First-principles data

[r²SCAN] La₈P₈Se₇S in Pm, no. 6: energy of mixing from LaPS and LaPSe in the Pnma structure = 5.885 meV/atom
[SCAN] La2P2SeS in Pnma (remark: doubtful: it includes the strain energy of another functional's geometry): energy of mixing from LaPS and LaPSe in the Pnma structure = 17.84 meV/atom